r2SCAN predicts that SnSi3 (I-42d) has an electron effective mass m* of 0.26 m₀.
r2SCAN gives HgCdC2N4 (P-3m1) (superlattice, 3/3 stacking) an electron effective mass m* of 1.07 m₀.
r2SCAN gives AgCuZrS3 (Cmcm) (remark: doubtful) an electron effective mass m* of 0.55 m₀.
PBEsol gives AlInCu2S2TeSe (P1) (superlattice, 1/1 stacking) an electron effective mass m* of 0.10 m₀.
r2SCAN+D3(BJ) predicts that Al2SeSBrCl (Pm) (superlattice, 2/2 stacking) has an electron effective mass m* of 0.43 m₀.
PBEsol predicts that Cd2ZnHgS4 (Pc) (2 + 2 superlattice) has an electron effective mass m* of 0.08 m₀.
HSE06 predicts that ZnMgPN3 (Cm) (superlattice, 1/1 stacking) has an electron effective mass m* of 0.36 m₀.
r2SCAN predicts that ZnMgS2 (P3m1) (superlattice, 3/3 stacking) has an electron effective mass m* of 0.24 m₀.
HSE06 predicts that MgGeSbAs (I2_12_12_1) (superlattice, 3/3 stacking) has an electron effective mass m* of 0.09 m₀.
PBEsol gives B4SbAsP2 (Pm) (superlattice, 1/1 stacking) (remark: doubtful: the gap is so narrow that the bands may be inverted) an electron effective mass m* of 0.29 m₀.
r2SCAN gives Zn2SiGeP2Sb2 (P1) (superlattice, 1/1 stacking) (remark: doubtful) an electron effective mass m* of 0.34 m₀.
GLLB-SC gives Zn2Mg2S2SeTe (Pmm2) (superlattice, 1/1 stacking) an electron effective mass m* of 0.22 m₀.
MS-B86bl gives Sn2Mg2SbPAs2 (P1) (superlattice, 1/1 stacking) an electron effective mass m* of 0.09 m₀.
mBEEF predicts that Cs2BaSrSb2 (Pmma) (2 + 2 superlattice) has an electron effective mass m* of 0.31 m₀.
HSE06+D3 predicts that TiHfS4 (P-3m1) (superlattice, 1/1 stacking) has an electron effective mass m* of 0.75 m₀.
HSE06 predicts that BiMg2Ba2SbH2 (P4mm) (superlattice, 1/1 stacking) has an electron effective mass m* of 0.32 m₀.
PBEsol+D3(BJ) gives BiCs2SbTe4 (Pm) (superlattice, 1/1 stacking) an electron effective mass m* of 0.14 m₀.
r2SCAN gives Cd2Pb4Se3S3 (Pmmm) (superlattice, 1/1 stacking) (remark: doubtful) an electron effective mass m* of 0.19 m₀.
r2SCAN gives alpha-GaAgO2 an electron effective mass m* of 0.35 m₀.
r2SCAN gives Al2AuAgS4 (P3m1) (superlattice, 1/1 stacking) an electron effective mass m* of 0.38 m₀.
r2SCAN predicts that YS2 (Immm) (remark: doubtful: two programs disagree under PBEsol) has an electron effective mass m* of 0.58 m₀.
rev-vdW-DF2 predicts that Ge4SSe3 (Pm) has an electron effective mass m* of 0.25 m₀.
LDA predicts that LiSeAsS (Pm) (remark: doubtful: the gap is so narrow that the bands may be inverted) has an electron effective mass m* of 0.07 m₀.
r2SCAN+rVV10 predicts that PtNiO4 (P-3m1) (superlattice, 4/4 stacking) has an electron effective mass m* of 1.17 m₀.
MGGAC predicts that cubic BAs (F-43m) has an electron effective mass m* of 0.29 m₀.
LDA gives Cd2TaN3 (Cmc21) an electron effective mass m* of 0.58 m₀.
r2SCAN gives Rb2Pt3Se2S2 (Cmmm) (2 + 2 superlattice) an electron effective mass m* of 0.79 m₀.
r2SCAN+D3(BJ) gives Lu2H2ClI3 (P3m1) an electron effective mass m* of 0.78 m₀.
PBEsol predicts that InGdO3 (P-3m1) (superlattice, 2/2 stacking) has an electron effective mass m* of 0.31 m₀.
LDA predicts that PbSnO2 (Pmn2_1) (superlattice, 2/2 stacking) has an electron effective mass m* of 0.36 m₀.
SOGGA predicts that CuAuCs2TeSe (Cm) (superlattice, 1/1 stacking) has an electron effective mass m* of 0.36 m₀.
r2SCAN gives CuCaBaLiO4 (Pmm2) (superlattice, 2/2 stacking) an electron effective mass m* of 1.41 m₀.